Calculated properties

[r²SCAN ΔSCF on r²SCAN+rVV10 geometries] adsorbate-free Co (0001) facet, surface Co atom (bonded to H and 9 Co; level with the adsorbate-free surface's top heavy atom; one of 3 alike) beside reacted HBr (split into Br (on Co) and H (on Co)), coverage 1.19 per nm² (remark: its calibration, in a metal, may not carry over; other products may be lower; about the mean of a spin-split line): Co 2p3/2 core-electron binding energy (CEBE) from EF on a scale anchored to one measured line = 778.31 eV
[r²SCAN ΔSCF on r²SCAN+rVV10 geometries] clean CoSi2(111) surface with Si–Co–Si trilayer termination, surface Co atom (bonded to 7 Si, and to Si of the adsorbate; 0.4 Å below the adsorbate-free surface's top heavy atom) beside reacted SiMeCl3 (split into CH3Cl2Si (on Co and Si) and Cl (on Co and Si)), coverage 0.91 per nm² (remark: its lab check passed, but had no case like this; its calibration, in a metal, may not carry over; other products may be lower): Co 2p3/2 core-electron binding energy (CEBE) from EF on a scale anchored to one measured line = 778.82 eV